(011) TcP₃ surface (Pnma, #62), top layer P, then TcP₂, from the bulk band edges | HSE06 | ionization potential (IP): 5.08 eV
Li₂GeO₃ (Cmc2₁, #36), O interstitial (Oᵢ), in the growth regime where the defect forms most readily | r2SCAN with HSE06 band edges | E_form (E_F at midgap): 3.10 eV
BaSb2O6 (P-31m), interstitial Sb, in the growth that favours it most | r2SCAN with HSE06 band edges (remark: further charges may be stable) | E_form (E_F at midgap): 1.47 eV
BaSe₃ (P4̄2₁m, #113), vacant Ba site (VBa), in the growth regime where the defect forms most readily | r2SCAN+rVV10 with HSE06 band edges (remark: further charges may be stable) | formation energy at the VBM for charge state +4: 2.55 eV | formation energy at the VBM for charge state +2: 2.08 eV | formation energy at the VBM for charge state 0: 1.90 eV | formation energy at the VBM for charge state -2: 2.91 eV
cuprite Cu₂O, diffusion of interstitial C, neutral | RPA+ on HSE06's orbitals (remark: In r2SCAN the search met a form with two or more host atoms on other elements' sites, 1.3 eV under the path's top; In earlier runs, with structures that HSE06 relaxed itself, its barrier was 2.17 eV, so r2SCAN's may not suit this or the later methods; this method missed its lab check) | three-dimensional diffusion barrier: 1.95 eV
C₁₅H₁₅NSe₂ (P1̄, #2), vacant H site (VH), 2i site at (0.05, 0.47, 0.38) | r2SCAN+rVV10 with HSE06 band edges | zero-phonon line for hole capture in charge state -1: 2.92 eV | reorganization energy for hole capture by the q = -1 defect: 0.29 eV | mean phonon energy of the q → q + 1 hole-capture transition with q = -1: 71 meV | classical NMP hole-capture barrier (initial charge state -1): 5.97 eV | peak photon energy emitted if hole capture by the -1 charge state is radiative: 2.63 eV | emission FWHM at room temperature for hole capture in charge state -1: 0.36 eV
MgZn2Te3 (Cc), (010) surface, ending in MgZnTe2 over MgZnTe2, from the bulk band edges | HSE06 | ionization potential (IP): 5.84 eV
ZnSiAsP (Cc), (001) surface, ending in half a plane of AsP over ZnSi | r2SCAN | mean specific surface energy: 1.14 J m⁻² | unoccupied surface-state position below the conduction band edge: 0.59 eV | mean surface stress (f_xx + f_yy)/2 (tension positive): 1.3 N/m
GaAs, K on the Ga site (KGa), in the growth regime where the defect forms most readily | r2SCAN with HSE06 band edges (remark: further charges may be stable) | formation energy at the VBM for charge state 0: 3.82 eV | formation energy at the VBM for charge state -1: 4.36 eV | formation energy at the VBM for charge state -2: 5.14 eV
(101̄1) ZrBa₄O₆ surface (R3̄c, #167), top layer O, then Ba, from the bulk band edges | HSE06 | ionization potential (IP): 3.98 eV
monoclinic ZrO₂, diffusion of interstitial Ge, +4 charge state | RPA+ on HSE06's orbitals (remark: this method missed its lab check) | energy barrier for diffusion within the (1 0 0) plane: 2.75 eV
Mo₀.₈₈₁Cr₀.₁₁₉Si₂ (P6₂22, #180), random substitutional alloy | r2SCAN | average molybdenum–silicon nearest-neighbour (NN) separation: 2.61 angstrom | average chromium–silicon nearest-neighbour (NN) separation: 2.56 angstrom
B₀.₉₃₃Mn₀.₀₆₇N (P6₃/mmc, #194), random substitutional alloy | HSE06 (remark: The cell didn't keep the structure that is given, since its atoms moved up to 1.2 Å from their sites and it was strained by 9%, so its values are those of a distorted form) | computed band gap: 2.65 eV
ordered Ga₀.₂₅Al₀.₇₅As (P4̄3m, #215), Ga on the Al site (GaAl), in the growth regime where the defect forms most readily | r2SCAN with HSE06 band edges | E_form (E_F at midgap): 0.00 eV
(010) RuSbAs surface (Pmn2₁, #31), top layer As, then Ru, from the bulk band edges | HSE06 | EA: 4.94 eV
Gd2Si0.375Ge0.625O5 (P21/c), random alloy | r2SCAN | ΔH_mix: 4.0 meV per atom | symmetric Margules parameter W: 0.138 eV per shared site | net spin magnetic moment per atom: 0.00 μB per atom | theoretical density: 6.98 g/cm³ | relative excess volume V^E/V_Vegard: 0.1 %
(0001) Al₃Ba₃P₅ surface (R3̄c, #167), top layer 3 Ba, then 3 P, from the bulk band edges | r2SCAN+rVV10 | ionization potential (IP): 3.10 eV
(101̄0) Zr₃ON surface (R3̄, #148), top layer half a plane of Zr₃ON, then Zr₃ON | r2SCAN | direction-averaged surface stress (tensile positive): 0.6 N/m
ZnSb2O4 (P42/mbc), Ni on Zn's site | r2SCAN with HSE06 band edges | number of unpaired electrons (q = +1): 1 | number of unpaired electrons (q = 0): 2
orthorhombic GeSe, self-trapped hole (STH) | r2SCAN+rVV10 (remark: no self-trapped carrier was found) | trapping energy E_trap: 0.00 eV
monoclinic HfO₂ (P2₁/c, #14), S–F defect pair (SO–FO) | HSE06 (remark: F_O–S_O(+7) is lower with its parts further apart; F_O–S_O(+7) may not be converged; F_O–S_O(+5) may not be converged; a level of F_O–S_O may be missing) | trap level E_t − E_v (7+/5+): 0.77 eV | trap depth E_c − E_t (7+/5+): 4.92 eV
(001) Cu₃Ba₂LiO₆ surface (Fmmm, #69), top layer half a plane of Ba, then 2 O, from the bulk band edges | r2SCAN | EA: 1.79 eV
(1̄11) C₄H₁₄Br₄N₂Pb surface (P1̄, #2), top layer Br, then HBr, 4 H, H₂Br, H, C, HBr, N and C₂NH₃ | r2SCAN+rVV10 | surface energy γ: 0.23 J m⁻²
ordered LiTa₀.₅Nb₀.₅O₃ (R3, #146), F on the O site (FO), 9b (0.05, 0.34, 0.78) | r2SCAN with HSE06 band edges (remark: further charges may be stable) | emission FWHM at room temperature for hole capture in charge state 0: 0.64 eV
MoIn₆O₁₂ (R3̄, #148), vacant Mo site (VMo), in the growth regime where the defect forms most readily | r2SCAN with HSE06 band edges | formation energy at the VBM for charge state -4: 16.86 eV | formation energy at the VBM for charge state -5: 19.18 eV | formation energy at the VBM for charge state -6: 20.87 eV
ZnAlSbTe (R3m), (11-20) surface, ending in ZnAlSbTe over ZnAlSbTe, from the bulk band edges | r2SCAN+rVV10 | ionization potential (IP): 5.15 eV
(301̄) InCa₄Ge₄ surface (C2/c, #15), top layer Ca, then Ge | r2SCAN | direction-averaged surface stress (tensile positive): 0.4 N/m
rock-salt CdS, vacant Cd site (VCd), in the growth regime where the defect forms most readily | r2SCAN with HSE06 band edges (remark: further charges may be stable) | E_form (E_F at midgap): 1.47 eV
hexagonal La₂O₃, Si–N defect pair (SiLa–NO) | r2SCAN | pairing energy (N_O⁻ + Si_La⁺ ⇌ (N_O–Si_La)⁰, positive means attraction): 0.57 eV | pairing energy (N_O⁻ + Si_La⁻ ⇌ (N_O–Si_La)²⁻, positive means attraction): 0.34 eV
(001) SmAsS surface (Pnma, #62), top layer SmS, then As | r2SCAN | direction-averaged surface stress (tensile positive): 1.1 N/m
(001) Ir₂CaSi₂ surface (I4/mmm, #139), top layer half a plane of Ca, then Si | r2SCAN | surface energy γ: 1.37 J m⁻²
Ca2CuF8 (C2/m), (110) surface, ending in F over Cu, from the bulk band edges | HSE06 (remark: The electron affinity lies outside the usual range, so it may be wrong) | EA: 9.84 eV